the reaction cyclo[C(CHCH3)CHCHCHCH]* + O* → cyclo[C(CHCH2)CHCHCHCH]* + OH* on Rh(111) was studied in RPBE//rev-vdW-DF2, where its ΔE‡ from the separately adsorbed reactants equals 1.52 eV.

Within optB88-vdW//rev-vdW-DF2, the reaction Ru(acac)2(CO)2* + H* → Ru(acac)(CO)2* + Hacac* on Ru(10-15) (Hacac: acetylacetone (enol), acac: acetylacetonate) (remark: the same calculation in rev-vdW-DF2 missed its lab check; a lower path, on which other bonds change too, may exist; only an estimate, as no saddle converged) is found to have a ΔE‡ from the separately adsorbed reactants of 0.70 eV.

Within optB88-vdW//rev-vdW-DF2, the reaction CH2CCH* + O* → CHCCH* + OH* on W(110) (remark: the same calculation in rev-vdW-DF2 missed its lab check) is found to have a ΔE‡ from the separately adsorbed reactants of 1.83 eV.

the CH₃* + O* → CH₂* + OH* step on the (211) surface of Ir was studied in rev-vdW-DF2 (remark: this method missed its lab check), where its ΔE‡ from the separately adsorbed reactants equals 1.49 eV.

the CH₃CCH* + O* → CH₂CCH* + OH* step on the (110) surface of Mo was studied in r2SCAN+rVV10//rev-vdW-DF2 (remark: the same calculation in rev-vdW-DF2 missed its lab check), where its ΔE‡ from the separately adsorbed reactants equals 1.81 eV.

Within RPBE//rev-vdW-DF2, the reaction Ti(NH2)(Cp)* + H* → Ti(NH2)* + CpH* on N/Ti-terminated TiN(100) (remark: a lower minimum lies just before the saddle; only an estimate, as no saddle converged) is found to have a ΔE‡ from the separately adsorbed reactants of 2.46 eV.

the CH₃NCH₂* + O* → CH₃NCH* + OH* step on the (111) surface of Cu was studied in optB88-vdW//rev-vdW-DF2 (remark: the same calculation in rev-vdW-DF2 missed its lab check; a lower minimum lies just before the saddle), where its ΔE‡ from the separately adsorbed reactants equals 0.83 eV.

the reaction AlH3Cl* + NiCl* → AlH2Cl* + NiHCl* on Al/Ni-terminated NiAl(110) was studied in r2SCAN+rVV10//rev-vdW-DF2 (remark: the same calculation in rev-vdW-DF2 missed its lab check), where its ΔE‡ from the separately adsorbed reactants equals 0.35 eV.

Within optB88-vdW//rev-vdW-DF2, the reaction AlF* + H* → Al* + HF* on Al-terminated γ-TiAl(110) (remark: the same calculation in rev-vdW-DF2 missed its lab check; the saddle has no imaginary mode on a rigid slab) is found to have a ΔE‡ from the separately adsorbed reactants of 2.76 eV.

Within optB88-vdW//rev-vdW-DF2, the reaction Ti(C2H5)CpCl2* + H* → TiCpCl2* + C2H6* on Al-terminated Al3Ti(110) (remark: the same calculation in rev-vdW-DF2 missed its lab check; a bond is so stretched that an adsorbate may be little more than its pieces; the barrier may be far too high, as the path may not begin at the reactant's lowest pose; the path may not begin at the reactant's pose) is found to have a ΔE‡ from the separately adsorbed reactants of 0.87 eV.

Within RPBE//rev-vdW-DF2, the Al(CH₃)₂Cl* + RuF₅* → Al(CH₃)₂ClF* + RuF₄* step on the (100) surface of RuAl with Al termination is found to have a ΔE‡ from the separately adsorbed reactants of 0.55 eV.

the reaction NiCp2* + O* → Ni(cyclo[CCHCHCHCH])(Cp)* + OH* on Ni(111) was studied in rev-vdW-DF2 (remark: this method missed its lab check), where its ΔE‡ from the separately adsorbed reactants equals 1.12 eV.

Within RPBE//rev-vdW-DF2, the reaction Ta(NH)Cl2* + H* → Ta(NH)Cl* + HCl* on N-terminated ε-TaN(10-11) (remark: a lower path, on which other bonds change too, may exist; the barrier may be far too high, as the path may not begin at the reactant's lowest pose; the saddle is mainly another motion than the bond's breaking; a reactant or product has no intact minimum) is found to have a ΔE‡ from the separately adsorbed reactants of 3.36 eV.